DFT results

Q: What does B3LYP-D4/C-PCM give for the aqueous oxidation of the Si-H bond of SiF3-H by peracetic acid with HF (3 extra explicit H2O, preassociated etchant at 1 mol/L, multistep oxidation) (remark: this method missed its lab check)?
A: The Gibbs free energy increase at 25 °C between the two points that define the ωB97M-V barrier is 64.9 kJ mol⁻¹.

Q: What does B3LYP-D4/C-PCM give for Si-Si bond oxidation by H2O2 in water (silicon cluster model SiH2(SiH3)-SiH3) (reactants plus 2 explicit H2O, etchant conc. 1 M, multistep oxidative route) (remark: this method missed its lab check)?
A: The Gibbs free energy increase at 25 °C between the two points that define the ωB97M-V barrier is 122.8 kJ mol⁻¹.

Task: estimate the B3LYP-D4/C-PCM result for the wet-etch step in which aqueous HF2⁻ and NH4⁺ together break the Ge-Si bond of the SiGe model Ge(SiH3)2(OH)-SiH3 (direct reaction with 1 M pre-associated etchant without forming an adduct, 3 extra explicit solvent waters) (remark: this method missed its lab check; ωB97M-V's barriers for Ge and SiGe are far above those from measured etch rates).
Answer: Gibbs free energy increase at 25 °C between the two points that define the ωB97M-V barrier 161.8 kJ mol⁻¹

Q: What does B3LYP-D4/C-PCM give for the aqueous cleavage of the Ti-N bond of Ti(OH)3-NHTi(OH)3 (a cluster model of the oxidised surface of a nitride of Ti) by water (helped by NH3) (3 additional explicit water molecules, 1 M etchant, hydrolysis) (remark: this method missed its lab check; the metal has fewer neighbors than in many solids, so may react far more easily than its film; the metal may hold too few waters; ωB97M-V's barriers on metals are below measured ones; forms with a further bridge, which can be much lower, were left out)?
A: The Gibbs free energy increase at 25 °C between the two points that define the ωB97M-V barrier is 25.0 kJ mol⁻¹.

Q: What does B3LYP-D4/C-PCM give for the oxidation of the Si–Ge bond in the SiGe cluster model Si(GeH3)(SiH3)(OH)-GeH3 by H2O2 in aqueous solution (reactants plus 3 explicit H2O, etchant conc. 1 M, multistep oxidative route) (remark: this method missed its lab check; ωB97M-V's barriers for Ge and SiGe are far above those from measured etch rates)?
A: The Gibbs free energy increase at 25 °C between the two points that define the ωB97M-V barrier is 94.9 kJ mol⁻¹.

Task: estimate the B3LYP-D4/C-PCM result for the Si–O bond-breaking reaction of the HF2⁻ anion with the aluminum silicate cluster SiF3-OAl(OH)2(H2O) in water (plus 3 explicit H2O, etchant conc. 1 M, proceeding associatively) (remark: this method missed its lab check; another path, with a much lower barrier, may be taken instead; the metal has fewer neighbors than in many solids, so may react far more easily than its film; the metal may hold too few waters; forms with a further bridge, which can be much lower, were left out).
Answer: Gibbs free energy increase at 25 °C between the two points that define the ωB97M-V barrier 46.8 kJ mol⁻¹

Q: What does B3LYP-D4/C-PCM give for the aqueous cleavage of the Si-C bond of Si(OH)-CH2 at a corner of the cage Si4(CH2)6, whose other corners bear H (a cluster model of SiC) by acid hydrolysis with H3O⁺ (3 more waters included explicitly, 1 mol dm⁻³ etchant, proceeds dissociatively) (remark: this method missed its lab check; probably too high, as the hydronium must stay beside the bond)?
A: The Gibbs free energy increase at 25 °C between the two points that define the ωB97M-V barrier is 159.1 kJ mol⁻¹.

Q: What does B3LYP-D4/C-PCM give for silicon nitride Si-N scission by HF2⁻ with NH4⁺ (aqueous, cluster model Si(NH2)F2-N(SiH3)2) (1 M pre-complexed etchant, +3 explicit H2O, associative route) (remark: this method missed its lab check; probably overstates the barrier, as another protonated group would leave first; ωB97M-V's Si-N barriers are far below those from measured etch rates)?
A: The Gibbs free energy increase at 25 °C between the two points that define the ωB97M-V barrier is 41.0 kJ mol⁻¹.

Task: estimate the B3LYP-D4/C-PCM result for the aqueous cleavage of the Si-F bond of Si(SiH3)3-F (a cluster model of silicon after a halogen's etch) by OH⁻ (6 further explicit waters, etchant at 1 mol/L, associative path) (remark: this method missed its lab check).
Answer: Gibbs free energy increase at 25 °C between the two points that define the ωB97M-V barrier 22.5 kJ mol⁻¹

Q: What does B3LYP-D4/C-PCM give for the Ge-H oxidation step for SiGe in aqueous PAA (peracetic acid) modeled with the Ge(GeH3)(SiH3)2-H cluster (one-step oxidation pathway at c_etchant = 1 M, model with 3 additional explicit H₂O) (remark: this method missed its lab check; B3LYP-D4 and ωB97M-V disagree, so the saddle may be misplaced; ωB97M-V's barriers for Ge and SiGe are far above those from measured etch rates)?
A: The Gibbs free energy increase at 25 °C between the two points that define the ωB97M-V barrier is 82.5 kJ mol⁻¹.

Task: estimate the B3LYP-D4/C-PCM result for the aqueous cleavage of the Si-O bond of Si(CH3)(OH)2-OSiH3 (a cluster model of a low-k organosilicate) by HF (no further explicit waters, etchant at 1 mol/L, associative path) (remark: this method missed its lab check).
Answer: Gibbs free energy increase at 25 °C between the two points that define the ωB97M-V barrier 102.3 kJ mol⁻¹

Task: estimate the B3LYP-D4/C-PCM result for the aqueous cleavage of the Si-O bond of SiF3-OAl(OH)3⁻ (a cluster model of a silicate of Al) by F⁻ (plus 3 explicit H2O, etchant conc. 1 M, proceeding associatively) (remark: this method missed its lab check; continuum solvation is poor at so high a charge; the metal has fewer neighbors than in many solids, so may react far more easily than its film; the metal may hold too few waters; forms with a further bridge, which can be much lower, were left out).
Answer: Gibbs free energy increase at 25 °C between the two points that define the ωB97M-V barrier 56.5 kJ mol⁻¹